At the DFT-PBEsol level, Ge diffusion along the coincidence-site-lattice interface between Rh(111) and Al-terminated α-Al2O3(0001) (matched at 3:1 surface cells, rotated by 30°, Al2O3 strained by -2.2% and -2.2%) (remark: the same calculation in r2SCAN missed its lab check; an idealized interface; the cell's two interfaces act on each other across the thin layer) shows a migration barrier of the pair of substitutional Ge and a vacancy on Rh sites (along [-101]) of 1.36 eV and a migration barrier of the pair of substitutional Ge and a vacancy on Rh sites (along [1-21]) of 1.36 eV.